First-principles data

Task: estimate the r²SCAN + T-matrix and Boltzmann transport result for silicon at the gallium position in α-Ga₂O₃ (direction-averaged, defect charge +1, carrier-phonon scattering not included) (remark: this method missed its lab check on dopants that give free carriers; the defect's scattering is probably a little low).
Answer: defect concentration at which κ_latt(300 K) is 10% below its defect-free value 1.8e+20 cm⁻³